r2SCAN meta-GGA predicts that La₃Ir₂Al₄ (space group C2/m) has a g(EF) of 0.63 per eV per atom.